Simulation summary

r2SCAN gives Ta2NbC3 in Immm a density of states within about 0.2 eV of the Fermi level of 0.304 states/eV per atom.
LDA gives CdSnS3 in R3m a density of states within about 0.2 eV of the Fermi level of 0.255 states/eV per atom.
PW91 gives the (110) surface of MoCrAl in I4mm (8.8 Å film) (remark: doubtful) a density of states within about 0.2 eV of the Fermi level of 0.786 states/eV per atom.
PBE gives L10 NiPd in P4/mmm a density of states within about 0.2 eV of the Fermi level of 1.671 states/eV per atom, a mean Fermi velocity of 2.715 10⁵ m/s, a spin polarisation near the Fermi level of -76.99 %, a shear modulus (Hill average) of 68.91 GPa, a Young's modulus (Hill average) of 182.9 GPa and an elastic constant C11 of 266.2 GPa.
PBEsol predicts that Ti2MoSi6 (001) in C222 (12.9 Å film) has a density of states within about 0.2 eV of the Fermi level of 0.613 states/eV per atom.
r2SCAN predicts that L10 NiFe (101) in P4/mmm (8.2 Å film) has a density of states within about 0.2 eV of the Fermi level of 0.735 states/eV per atom, a spin polarisation near the Fermi level of -60.98 % and a largest spin moment on one atom of 3.121 μB.
LDA predicts that Cu2STe in P4mm has a density of states within about 0.2 eV of the Fermi level of 0.585 states/eV per atom and a mean Fermi velocity of 4.695 10⁵ m/s.
LDA predicts that PtNiGe2 in Pmc21 has a density of states within about 0.2 eV of the Fermi level of 0.269 states/eV per atom.
LDA gives dhcp Al (0001) (7.1 Å film) a density of states within about 0.2 eV of the Fermi level of 0.399 states/eV per atom.
PBE gives L12 CuNi3 (remark: doubtful) a density of states within about 0.2 eV of the Fermi level of 1.115 states/eV per atom, a mean Fermi velocity of 2.800 10⁵ m/s and a spin polarisation near the Fermi level of -56.88 %.
PBEsol gives the (001) surface of Ni3Al4 in C2/m (4.6 Å film) (remark: doubtful) a density of states within about 0.2 eV of the Fermi level of 0.635 states/eV per atom.
r2SCAN+rVV10 gives HfNbCN (11-20) in R3m (7.9 Å film) (remark: doubtful) a density of states within about 0.2 eV of the Fermi level of 0.375 states/eV per atom.
LDA gives B2 FeCo (110) in Pm-3m (8.0 Å film) a density of states within about 0.2 eV of the Fermi level of 0.692 states/eV per atom, a spin polarisation near the Fermi level of -62.96 % and a largest spin moment on one atom of 2.984 μB.
PBE gives TaNbAsP in Imm2 a density of states within about 0.2 eV of the Fermi level of 0.161 states/eV per atom.
r2SCAN gives WMoN (110) in Imma (7.5 Å film) a density of states within about 0.2 eV of the Fermi level of 0.539 states/eV per atom.
r2SCAN predicts that a (100)-cut slab of InSb (about 12 Å thick, with P for the outermost Sb) has a density of states within about 0.2 eV of the Fermi level of 0.417 states/eV per atom.
LDA gives a (100)-cut slab of WGeSi (about 8 Å thick, with V for the outermost Ge) a density of states within about 0.2 eV of the Fermi level of 0.747 states/eV per atom, a spin polarisation near the Fermi level of 18.00 % and a largest spin moment on one atom of 0.678 μB.
r2SCAN+rVV10 gives Hf2Zr2N3 in R3m a density of states within about 0.2 eV of the Fermi level of 0.618 states/eV per atom.
r2SCAN predicts that NbMo2 (010) in Fmmm (11.3 Å film) has a density of states within about 0.2 eV of the Fermi level of 0.668 states/eV per atom.
r2SCAN+rVV10 gives TiNbO4 (100) in I-4m2 (5.9 Å film) a density of states within about 0.2 eV of the Fermi level of 0.248 states/eV per atom, a spin polarisation near the Fermi level of 38.92 % and a largest spin moment on one atom of 0.148 μB.
rev-vdW-DF2 gives the (010) surface of IrNiGeSi in Pmc21 (17.8 Å film) (remark: doubtful) a density of states within about 0.2 eV of the Fermi level of 0.315 states/eV per atom.
r2SCAN predicts that Ir2B3 (100) in C2/m (20.9 Å film) has a density of states within about 0.2 eV of the Fermi level of 0.259 states/eV per atom.
PBE predicts that ordered Hf0.5Ti0.5Si2 in F222 has a density of states within about 0.2 eV of the Fermi level of 0.346 states/eV per atom.
r2SCAN gives PtNiGeSi (010) in P2_1/m (7.1 Å film) a density of states within about 0.2 eV of the Fermi level of 0.493 states/eV per atom.
vdW-DF-cx predicts that the (010) surface of TaW2Mo3 in Cmm2 (6.7 Å film) has a density of states within about 0.2 eV of the Fermi level of 0.860 states/eV per atom.
LDA gives LaNiSi in I4_1md a density of states within about 0.2 eV of the Fermi level of 0.752 states/eV per atom.
PBEsol gives NiCu2 (010) in Immm (14.1 Å film) a density of states within about 0.2 eV of the Fermi level of 0.752 states/eV per atom.
PBE gives the (010) surface of WTiO4 in Cmmm (10.4 Å film) a density of states within about 0.2 eV of the Fermi level of 0.712 states/eV per atom.
r2SCAN+SOC predicts that the (10-10) surface of LaPtIn in P-62m (13.4 Å film) has a density of states within about 0.2 eV of the Fermi level of 0.726 states/eV per atom.
RPBE predicts that WC-type VN (11-20) (8.2 Å film) has a density of states within about 0.2 eV of the Fermi level of 0.641 states/eV per atom.
LDA gives L12 MgAg3 (111) (7.1 Å film) a density of states within about 0.2 eV of the Fermi level of 0.456 states/eV per atom.
r2SCAN gives CoCu3 in Cmcm a density of states within about 0.2 eV of the Fermi level of 0.635 states/eV per atom, a spin polarisation near the Fermi level of -54.90 % and a largest spin moment on one atom of 1.869 μB.